DFT results

Crystal & Symmetry & Functional & Result \\
\hline
Y$_2$Cu$_6$Zn & P-3m1 & DFT-r2SCAN & ε″ (interband, 0.5 eV) 88; ε″ (interband, 0.75 eV) 65; ε″ (interband, 1 eV) 47; ε″ (interband, 1.25 eV) 38; ε″ (interband, 1.5 eV) 24; ε″ (interband, 2 eV) 12 \\
Sc$_2$Zr$_3$NbN$_6$ & C2/m & DFT-r2SCAN & ε″ (interband, 0.5 eV) 9.8; ε″ (interband, 0.75 eV) 64; ε″ (interband, 1 eV) 74; ε″ (interband, 1.25 eV) 22; ε″ (interband, 1.5 eV) 10; ε″ (interband, 2 eV) 3.7 \\
BaPdIn$_6$ & P4/mmm & DFT-r2SCAN & ε″ (interband, 0.5 eV) 45; ε″ (interband, 0.75 eV) 42; ε″ (interband, 1 eV) 26; ε″ (interband, 1.25 eV) 21; ε″ (interband, 1.5 eV) 21; ε″ (interband, 2 eV) 25 \\
Y$_3$Mg$_3$Au$_2$Al & P-62m & DFT-r2SCAN & ε″ (interband, 3 eV) 8.0; ε″ (interband, 5 eV) 6.8 \\
ScZrNi$_4$In$_2$ & P-6m2 & DFT-r2SCAN & ε″ (interband, 3 eV) 15; ε″ (interband, 5 eV) 7.5 \\
TaMn$_4$Zn & F-43m & DFT-r2SCAN & ε″ (interband, 3 eV) 18; ε″ (interband, 5 eV) 9.8 \\
VZn & Cmme & DFT-r2SCAN & ε″ (interband, 0.5 eV) 64; ε″ (interband, 0.75 eV) 51; ε″ (interband, 1 eV) 26; ε″ (interband, 1.25 eV) 24; ε″ (interband, 1.5 eV) 34; ε″ (interband, 2 eV) 23 \\
Pd6PtGe2 & R-3m & DFT-r2SCAN & ε″ (interband, 0.5 eV) 73; ε″ (interband, 0.75 eV) 62; ε″ (interband, 1 eV) 36; ε″ (interband, 1.25 eV) 33; ε″ (interband, 1.5 eV) 30; ε″ (interband, 2 eV) 21 \\
AgBiSe3 & Cmcm & r²SCAN+rVV10 & ε″ (interband, 0.5 eV) 21; ε″ (interband, 0.75 eV) 21; ε″ (interband, 1 eV) 16; ε″ (interband, 1.25 eV) 20; ε″ (interband, 1.5 eV) 19; ε″ (interband, 2 eV) 13 \\
Sr2Pt2Zn & Immm & DFT-r2SCAN & ε″ (interband, 3 eV) 8.5; ε″ (interband, 5 eV) 5.2 \\
CaLaNi$_2$Al$_4$ & Amm2 & DFT-r2SCAN & ε″ (interband, 0.5 eV) 70; ε″ (interband, 0.75 eV) 35; ε″ (interband, 1 eV) 24; ε″ (interband, 1.25 eV) 23; ε″ (interband, 1.5 eV) 16; ε″ (interband, 2 eV) 16 \\
BaSrCa$_2$Au & P4/mmm & DFT-r2SCAN & ε″ (interband, 0.5 eV) 39; ε″ (interband, 0.75 eV) 25; ε″ (interband, 1 eV) 24; ε″ (interband, 1.25 eV) 21; ε″ (interband, 1.5 eV) 14; ε″ (interband, 2 eV) 7.5 \\
Sr$_2$RhGa$_2$ & C2/m & DFT-r2SCAN & ε″ (interband, 0.5 eV) 62; ε″ (interband, 0.75 eV) 41; ε″ (interband, 1 eV) 29; ε″ (interband, 1.25 eV) 21; ε″ (interband, 1.5 eV) 20; ε″ (interband, 2 eV) 13 \\
Tb$_2$Pd$_2$Pb & P4/mbm & DFT-r2SCAN & ε″ (interband, 3 eV) 15; ε″ (interband, 5 eV) 6.5 \\
Mg$_2$PtAg & P4/mmm & DFT-r2SCAN & ε″ (interband, 0.5 eV) 54; ε″ (interband, 0.75 eV) 31; ε″ (interband, 1 eV) 23; ε″ (interband, 1.25 eV) 15; ε″ (interband, 1.5 eV) 14; ε″ (interband, 2 eV) 8.5 \\
Sr$_2$CaLaTe$_4$ & P2/m & r²SCAN+rVV10 & ε″ (interband, 3 eV) 1.5; ε″ (interband, 5 eV) 6.9 \\
Mg4IrPt3 & P4/mmm & DFT-r2SCAN & ε″ (interband, 0.5 eV) 96; ε″ (interband, 0.75 eV) 56; ε″ (interband, 1 eV) 42; ε″ (interband, 1.25 eV) 32; ε″ (interband, 1.5 eV) 23; ε″ (interband, 2 eV) 15 \\
La$_2$AgZn$_6$ & Fm-3m & DFT-r2SCAN & ε″ (interband, 0.5 eV) 78; ε″ (interband, 0.75 eV) 53; ε″ (interband, 1 eV) 46; ε″ (interband, 1.25 eV) 36; ε″ (interband, 1.5 eV) 27; ε″ (interband, 2 eV) 18 \\
La$_3$AgIn$_2$ & P4/mmm & DFT-r2SCAN & ε″ (interband, 0.5 eV) 32; ε″ (interband, 0.75 eV) 40; ε″ (interband, 1 eV) 41; ε″ (interband, 1.25 eV) 34; ε″ (interband, 1.5 eV) 26; ε″ (interband, 2 eV) 21 \\
Hf$_3$Pd$_2$Ga$_4$ & C2/m & DFT-r2SCAN & ε″ (interband, 3 eV) 14; ε″ (interband, 5 eV) 11 \\
Ca$_3$Au$_2$Sn$_2$ & C2/m & DFT-r2SCAN & ε″ (interband, 3 eV) 6.9; ε″ (interband, 5 eV) 6.2 \\
Y$_2$HfPt$_3$Si$_4$ & P-4m2 & DFT-r2SCAN & ε″ (interband, 3 eV) 12; ε″ (interband, 5 eV) 8.2 \\
SrPd$_2$InSn & P2$_1$/m & DFT-r2SCAN & ε″ (interband, 0.5 eV) 68; ε″ (interband, 0.75 eV) 47; ε″ (interband, 1 eV) 31; ε″ (interband, 1.25 eV) 24; ε″ (interband, 1.5 eV) 15; ε″ (interband, 2 eV) 8.7 \\
CaRhPdIn & F-43m & DFT-r2SCAN & ε″ (interband, 0.5 eV) 88; ε″ (interband, 0.75 eV) 33; ε″ (interband, 1 eV) 24; ε″ (interband, 1.25 eV) 18; ε″ (interband, 1.5 eV) 14; ε″ (interband, 2 eV) 14 \\
Ti$_2$Pd$_2$Cu$_2$InGa & P-4m2 & DFT-r2SCAN & ε″ (interband, 0.5 eV) 16; ε″ (interband, 0.75 eV) 29; ε″ (interband, 1 eV) 43; ε″ (interband, 1.25 eV) 32; ε″ (interband, 1.5 eV) 22; ε″ (interband, 2 eV) 13 \\
Ti$_2$AlO & P6$_3$/mmc & DFT-r2SCAN & ε″ (interband, 3 eV) 11; ε″ (interband, 5 eV) 9.1 \\
Ca$_2$Pt$_3$AuAl$_4$ & P-4m2 & DFT-r2SCAN & ε″ (interband, 3 eV) 4.6; ε″ (interband, 5 eV) 6.0 \\
Ba$_4$PdPt$_3$ & Pmm2 & DFT-r2SCAN & ε″ (interband, 3 eV) 13; ε″ (interband, 5 eV) 5.2 \\
Ba$_2$CuAgP$_2$ & P-6m2 & r²SCAN+rVV10 & ε″ (interband, 3 eV) 8.7; ε″ (interband, 5 eV) 6.1 \\
ScAuZn & P-6m2 & DFT-r2SCAN & ε″ (interband, 3 eV) 7.8; ε″ (interband, 5 eV) 8.2 \\
Ca$_2$Pt$_4$Zn$_5$ & Fmmm & DFT-r2SCAN & ε″ (interband, 3 eV) 8.3; ε″ (interband, 5 eV) 6.1 \\
Ti$_5$NbC$_5$ & C2/m & DFT-r2SCAN & ε″ (interband, 0.5 eV) 41; ε″ (interband, 0.75 eV) 29; ε″ (interband, 1 eV) 24; ε″ (interband, 1.25 eV) 23; ε″ (interband, 1.5 eV) 26; ε″ (interband, 2 eV) 16 \\